Computed values

Technetium incorporated on the gallium sublattice in ZnGaInO₄ in P2/m, no. 10 (cation-ordered supercell, global-minimum configuration found per charge state) was studied in DFT (r2SCAN) (remark: not checked against measurements), where its Ω_rel at q = 0 equals 7.0 Å^3.
Within rev-vdW-DF2//r²SCAN+rVV10, the reaction O-H* + HfCl4 → O-HfCl3* + HCl at a full inhibitor layer of (3-aminopropyl)triethoxysilane (bound by APTES + H* → SiC7H18NO2* + C2H6O; 1.4 per nm²) on amorphous SiO₂ surface with an OH density of 4.1 nm⁻² (simulation cell cross-section 1.45 nm²) (remark: not checked against measurements; from a constrained structure, not a true saddle; one patch of a glass that a learned potential made; the products lie above the transition state; the slab has a lower form) is found to have an apparent activation energy relative to the separated reactants of -0.49 eV and a ΔETS = ETS(with inhibitor) − ETS(without inhibitor), best site on each surface of -0.02 eV.
Within transition-state theory on r²SCAN+rVV10, H2 adsorbed on a full inhibitor layer of ethanol (bound by EtOH → C2H5O* + ½ H2; 5.7 per nm²) on bare Ru(0001) slab (simulation cell cross-section 1.57 nm²) (remark: this method missed its lab check on layers' densities and losses; includes a rearrangement of the surface; the adsorbed molecule has a nearly broken bond) is found to have an Arrhenius activation energy Ea,des for desorption of the intact molecule, T = 250 °C of 0.21 eV, a log10(ν_des / s⁻¹) for desorption of the intact molecule at 250 °C of 14.9, a log10[k_des,mol (s⁻¹)] at 150 °C of 12.4 and a log10[k_des,mol (s⁻¹)] at 250 °C of 12.9.
Within transition-state theory on r²SCAN+rVV10, the reaction O-H* + HfCl4 → O-HfCl3* + HCl at a full inhibitor layer of iodoethane (bound by EtI → C2H5* + I*; 1.7 per nm²) on amorphous HfO₂ surface with an OH density of 6.7 nm⁻² (1.19 nm² supercell, gas pressure 10 Pa) (remark: not checked against measurements; one patch of a glass that a learned potential made; with estimated vibrations) is found to have a log10 of the net rate per site in s⁻¹ at 150 °C, for this reaction in the absence of competing ones of -1.1, a log10 of the net rate per site in s⁻¹ at 250 °C, for this reaction in the absence of competing ones of 1.6 and a log10 of the net rate per site in s⁻¹ at 350 °C, for this reaction in the absence of competing ones of 3.0.